First-principles data

Compound; Space group; System; Theory; Remark; Result
ordered YScSe1.5S0.5; Pm; ε_biax = -3% in the (001) plane, all other strains zero; DFT (PBEsol); -; minimum optical phonon frequency ω_min at the Γ point (imaginary modes negative) 98.45 cm⁻¹
Co2NbV; P4/mmm; -; SOGGA; -; mean atomic volume 12.3 Å3/atom
YMnF6; Fm-3m; -; DFT (PBEsol); -; "density of states within about 0.2 eV of the Fermi energy 0.493 states/eV per atom; spin polarization near the Fermi level 100 %; largest local spin magnetic moment μ_spin 3.417 μB"
MoPt; P-6m2; -; r2SCAN meta-GGA; -; resistivity ρ at 300 K 11.6 μΩ cm
NbGeP; P4/nmm; -; PET-MAD-S 1.6 (machine-learned potential); -; mean atomic volume 16.1 Å3/atom
SnSi5; P3m1; -1.5% biaxial strain in the (0001) plane; optB88-vdW; -; "strain energy 5.843 meV atom⁻¹; average in-plane stress (σxx + σyy)/2 (tensile > 0) -2.752 GPa"
BaMgCd; P-6m2; -; DFT-LDA; doubtful: it relaxed to a cell whose proportions differ from the given one's by over 8%; mean atomic volume 30.0 Å3/atom
2H-gold; -; +1% strain along [11-20], no Poisson relaxation; DFT-LDA; -; "density of states within about 0.2 eV of the Fermi energy 0.286 states/eV per atom; mean carrier speed at the Fermi energy 13.43 10⁵ m/s"
ordered YHf0.75Zr0.25P; C2/m; -; MS-PBEl; doubtful: it includes the strain energy of another functional's geometry; enthalpy of formation -1.05 eV per atom
ScAlTa2O8; P2/m; -; DFT (PBEsol); -; low-frequency dielectric constant 51.6
MgGaAlSeS2Te; P1; +0.8% biaxial strain in the (001) plane; r²SCAN+SOC; -; mean atomic volume 25.7 Å3/atom
KLiCdO2; P3m1; -; r2SCAN meta-GGA; -; "lattice parameter along the a axis 3.487 Å; cell parameter along the c axis 6.883 Å; ρ 4.363 g/cm^3; mean nearest-neighbor separation 2.233 Å; average distance from K to its 9 nearest neighbors 2.819 Å"
double perovskite Ba2CdWO6; -; -; r2SCAN meta-GGA; -; low-frequency dielectric constant 31.8
ordered Cd0.25Hg0.75SnSe; P3m1; -; MACE-MPA-0 (machine-learned potential); doubtful: it relaxed to a cell whose proportions differ from the given one's by over 8%; mean atomic volume 30.0 Å3/atom
CsRbS; P42/mmc; -; DFT (PBEsol); -; low-frequency dielectric constant 7.0
La2Co4Ge3As; Amm2; fixed La2Co4Sb3As cell; DFT (PBEsol); -; "density of states within about 0.2 eV of the Fermi energy 0.758 states/eV per atom; spin polarization near the Fermi level 15.30 %; largest local spin magnetic moment μ_spin 0.727 μB"
ZrNi2Si2; I4/mmm; uniaxial strain ∥ [001]: +1.5%; HSE06 hybrid DFT; -; "density of states within about 0.2 eV of the Fermi energy 0.378 states/eV per atom; strain energy 1.567 meV atom⁻¹; longitudinal stress in uniaxial tension (+) or compression (−) 2.563 GPa"
PbSiTeO6; P312; on the lattice of PbGeTeO6; DFT-LDA; -; "average ε∞ 4.376; mean long-wavelength refractive index 2.092; birefringence n∥ − n⊥ relative to the optic axis -0.030"
Hf2WN3; I4/mmm; -; DFT (PBEsol); -; enthalpy of formation -1.24 eV per atom
CsZnAlF6; P312; -; DSH; -; calculated Eg 12.27 eV
Nb3S2; I4/mmm; -; rVV10; -; minimum optical phonon frequency ω_min at the Γ point (imaginary modes negative) 75.10 cm⁻¹
Rb2PdF5; P4/mmm; external pressure of 7.5 GPa; DFT (PBEsol); without LO-TO splitting; highest Γ-point phonon frequency 585 cm⁻¹
rhombohedral Sb; R-3m; +3.38% shear strain between [1-100] and [0001]; PET-OMAD-S (machine-learned potential); -; "strain energy 3.268 meV atom⁻¹; shear stress 1.026 GPa"
C54 RuAl2; -; uniaxial strain ∥ [010]: -0.75%; r2SCAN meta-GGA; -; "strain energy 0.784 meV atom⁻¹; longitudinal stress in uniaxial tension (+) or compression (−) -2.465 GPa"